First-principles data

At the r2SCAN+rVV10 level, BiI$_{4}$Tl (C2/c, No. 15) shows an average partial charge on thallium by Bader partitioning of 0.59 e, an average partial charge on bismuth by Bader partitioning of 1.19 e and an average partial charge on iodine by Bader partitioning of -0.44 e. At the r²SCAN level, In$_{4}$Sc$_{5}$ (P6$_{3}$/mcm, No. 193) shows an average partial charge on scandium by Bader partitioning of 1.35 e and an average partial charge on indium by Bader partitioning of -1.68 e. According to r2SCAN+rVV10, ClH$_{2}$Li (Amm2, No. 38) has an average partial charge on lithium by Bader partitioning of 0.90 e, an average partial charge on hydrogen by Bader partitioning of -0.01 e and an average partial charge on chlorine by Bader partitioning of -0.89 e. According to r²SCAN, Mn$_{3}$Ru (Cmcm, No. 63) has an average partial charge on manganese by Bader partitioning of 0.35 e and an average partial charge on ruthenium by Bader partitioning of -1.04 e.